When MnPt4 in I4/m is calculated with GGA-PBEsol (remark: not the ground state), the ΔH_f is -0.17 eV per atom.

When sodium lithium selenide (Na₃LiSe₂) in No. 115 is calculated with r²SCAN, the ΔH_f is -1.28 eV per atom.

When Ta2NbCN2 in Pm is calculated with HSE, the ΔH_f is -0.99 eV per atom.

We ran HSE on ZrNiZnAl in P-6m2 (remark: doubtful: it includes the strain energy of another functional's geometry) and found that its ΔH_f is -0.49 eV per atom.

When indium bismuth selenide (In₂Bi₂Se₅) in No. 164 is calculated with BEEF-vdW, the ΔH_f is -0.41 eV per atom.

When BTeF in No. 38 is calculated with PBEsol+D3(BJ) (remark: doubtful: it relaxed to a cell whose proportions differ from the given one's by over 8%), the ΔH_f is -0.83 eV per atom.

When LiFeO3 in R-3 is calculated with GGA-PBEsol, the ΔH_f is -1.50 eV per atom.

When lithium lutetium sulfide (LiLuS₂) in No. 141 is calculated with SCAN+rVV10, the ΔH_f is -2.13 eV per atom.

We ran r²SCAN on tungsten molybdenum nitride (WMoN) in No. 129 and found that its ΔH_f is -0.18 eV per atom.

We ran GGA-PBEsol on RbHI₂ in No. 140 and found that its ΔH_f is -0.94 eV per atom.

When YIrPO in No. 129 is calculated with rSCAN, the ΔH_f is -2.19 eV per atom.

We ran HSE on LiGaSTe in No. 24 and found that its ΔH_f is -0.91 eV per atom.

When calcium scandium niobium oxide (Ca₂ScNbO₆) in No. 148 is calculated with SevenNet-l3i5 (machine-learned potential), the ΔH_f is -3.07 eV per atom.

When YMoB4 in P6/mmm is calculated with RPA@r2SCAN, the ΔH_f is -0.55 eV per atom.

We ran PET-OMat-S (machine-learned potential) on intermetallic TaCu₃ in No. 123 (remark: doubtful) and found that its ΔH_f is 0.36 eV per atom.

When intermetallic TiRu₂RhAl₂ in No. 65 is calculated with AM05 (remark: doubtful: it includes the strain energy of another functional's geometry), the ΔH_f is -0.83 eV per atom.